[DFT (PBEsol)] PuNiC2 in Amm2, (010) surface, 6.8 Å film: surface energy = 2.3 J/m^2
[PET-OMat-S (machine-learned potential)] ordered Mg₀.₅Zn₀.₅S₀.₇₅Se₀.₂₅ in R3m, indium substitutional on zinc (next to 4 S), 1 in 8: substitutional energy = 1.1 eV
[DFT (PBEsol)] cubic perovskite SrFeO₃, niobium substitutional on strontium, 1 in 8 (remark: doubtful): substitutional energy = 0.9 eV
[r2SCAN meta-GGA] Hf₅Rh₄Zn (110) surface in P4/mmm, 9.3 Å film: nearest-neighbor distance averaged over all atoms = 2.712 Å, slab thickness between the outermost nuclei = 7.452 Å, closest atom–atom distance = 2.589 Å
[HSE06 hybrid DFT] In₈Al₁₅GeAs₂₀Sb₄ in P3m1: calculated highest occupied to lowest unoccupied eigenvalue gap = 0.000 eV
[r2SCAN+D4] ordered Cs₀.₅Rb₀.₅NaS in P4mm, neutral sodium vacancy, 48-atom cell, from the pure elements: ΔE_f = 3.1 eV
[DFT (PBEsol)] ordered Al₀.₇₅Ga₀.₂₅P₀.₂₅As₀.₅Sb₀.₂₅ in P1: electron band mass = 0.17 m0
[MACE-MPA-0 (machine-learned potential)] ordered PbS₀.₅Te₀.₅ (11-20) surface in R3m, 6.4 Å film: surface energy = 0.2 J/m^2